Computed values

| Compound | Symmetry | Case | Theory | E_surf [J m⁻²] |
|---|---|---|---|---|
| In2LiRh | Fm-3m, cubic | (331)-oriented surface | r2SCAN | 0.98 |
| AlOSc3 | Pm-3m, cubic | (110)-oriented surface | r²SCAN+rVV10 | 1.82 |
| CuIO2Sr2 | R-3m, rhombohedral | (10-14)-oriented surface | r²SCAN+rVV10 | 0.54 |
| ordered ZnTe0.0625S0.9375 | I-43m, cubic | (100)-oriented surface | r2SCAN | 0.88 |